{"formula": "ordered MgSe0.125Te0.875", "sg": "Pmm2", "xc": "r2SCAN", "density ρ [g/cm^3]": 3.705, "mean NN distance [angstrom]": 2.741, "a [angstrom]": 4.524, "unit-cell edge length b [angstrom]": 9.056, "length of lattice vector c [angstrom]": 12.76, "mean distance between the magnesium site and the 4 closest atoms [angstrom]": 2.770}